First-principles data

Within DD-PBE0 on HSE06 geometries, interstitial Ti in monoclinic HfO2 (P21/c) (charge +3, spin 1/2, about C1 symmetry, nucleus: Hf with 7 O at 2.02 to 2.28 Å, 3.44 Å from the atom with the most spin) is found to have a Voronoi atomic spin population ρ of 0.003 electrons. Within LAK + Landauer transport, the Ti(0001)/Rh(111) interface (hcp/fcc) (from bottom to top, interface supercell of 13:16 surface cells, strain no more than 0.8%, close-packed rows 14° off those of the crystal before) (remark: the same calculation in r2SCAN missed its lab check; an idealized interface; may not be converged) is found to have a specific resistance (resistance × area) of 2.83 fΩ m², an electron reflection coefficient R (mean), bottom Ti side incidence of 59.9 %, a mean electron reflectance for downward incidence from the upper Rh of 88.3 % and a Landauer conductance divided by cross-sectional area of 0.2618 ×10¹⁵ S/m². Within r²SCAN, the Σ51(551) symmetric tilt grain boundary with a [1-10] rotation axis in fcc Rh (remark: not checked against measurements) is found to have an ideal work of separation of 3.93 J/m². Within binary-encounter-Bethe (BEB) theory on Hartree-Fock orbitals with an ωB97M-V threshold, gaseous TeMe2 (name: dimethyltellurium) (remark: not checked against measurements) is found to have a maximum total ionisation cross section by electron impact of 11.5 Å² and an electron energy at which the ionization cross section peaks of 60 eV.